First-principles data

## TiAlV2C4(010) (space group C2/m, monoclinic), slab thickness = 7.4 Å
HSE06 results
work function: 4.67 eV

## K2Na2Ag2SbBi (space group Pm, monoclinic)
LDA results
mean electron effective mass: 0.31 electron masses

## MgHg2SSe2(010) (space group Cmc2_1, orthorhombic), slab thickness = 10.9 Å
optB86b-vdW results
ionization potential: 5.77 eV

## Y3Sc7, (100)-oriented film, ≈8-Å-thick layer, film plane {110} in the underlying cubic frame, outermost Sc exchanged for Hf
GGA-PBEsol results
mean distance to the nearest neighbour: 3.136 Å
height between the outermost atoms: 6.663 Å
distance from a replaced site to the nearest atom of the rest of the film: 2.973 Å

## TaCo4Al3(100) (space group I4/mmm, tetragonal), slab thickness = 10.2 Å
GGA-PBEsol results
surface energy: 2.26 J/m²

## Ga6N4PAs (space group P3m1), Sn substituting for Ga (site 5 of 6), 1 in 18
WC results
remark: doubtful: it includes the strain energy of another functional's geometry
substitution energy: 1.47 eV

## In2TeS4 (space group I4/m), neutral In vacancy, 28-atom cell
r²SCAN results
net spin moment of the cell: 3 μB
largest spin moment on one atom: 0.201 μB

## SrAl2P2 (space group P6_3/mmc, hexagonal), Pb_Al center, 1 of 12 replaced
HSE06 results
remark: doubtful: it includes the strain energy of another functional's geometry
substitution energy: 1.82 eV

## NiAs-type CoS (space group P63/mmc), (10-10) surface, 11.4 Å film
GGA-PBEsol results
surface energy: 0.66 J/m²

## ScHfIrCu (space group F-43m)
SevenNet-0 (machine-learned potential) results
formation energy: -0.66 eV per atom

## CsLiHgSe2 (space group I-4m2)
GGA-PBEsol results
volume: 27.6 Å³ per atom

## LaAg2SnGe (space group I4mm, tetragonal)
GGA-PBEsol results
formation energy: -0.49 eV per atom

## Ag2Cu4O7F (space group C2), far pair
GGA-PBEsol results
density of states within about 0.4 eV of the Fermi level: 0.483 states/eV per atom
interaction energy of the pair (negative for attraction): -0.166 eV

## Bi3AsSe2 (space group C2/c)
PET-OMat-S (machine-learned potential) results
remark: doubtful: it relaxed to a cell whose proportions differ from the given one's by over 8%; without LO-TO splitting
highest zone-center phonon frequency: 147 cm⁻¹

## Y2PdSe (space group R-3m)
MS1 results
density of states within about 0.4 eV of the Fermi level: 0.632 states/eV per atom

## L12 Ni3Ge (space group Pm-3m, cubic), Be_Ge center, 1 of 8 replaced
optPBE-vdW results
remark: doubtful: it includes the strain energy of another functional's geometry
substitution energy: 0.52 eV

## AgLaO2 (space group R-3m, rhombohedral)
revM11 results
calculated band gap: 9.33 eV

## AgAlSTe (space group Cc)
WC results
calculated band gap: 1.28 eV

## Mg2RhSi(11-20) (space group P6_3/mmc, hexagonal), slab thickness = 10.4 Å
HSE03 results
calculated band gap: 0.00 eV

## Y6Ga2Al (space group P-62m)
r²SCAN results
density of states within about 0.4 eV of the Fermi level: 1.135 states/eV per atom

## K2PdS2(010) (space group Cmc2_1, orthorhombic), slab thickness = 17.2 Å
TASK results
electron affinity: 2.12 eV

## silicon diselenide (SiSe2) (space group P-4m2, tetragonal), isolated sheet, layer number N = 1
HSE06+D3 results
mean distance to the nearest neighbour: 2.294 Å
height between the outermost atoms: 2.905 Å
lattice constant a: 3.551 Å

## TiRu3RhAl3 (space group P4mm), (110) surface, 8.5 Å film
r²SCAN results
work function: 4.64 eV

## Ra2YMoO6 (space group Fm-3m, cubic)
GGA-PBEsol results
Poisson's ratio (Hill average): 0.268
longitudinal speed of sound in a polycrystal: 5.622 km/s
transverse speed of sound in a polycrystal: 3.165 km/s
elastic Debye temperature: 426.1 K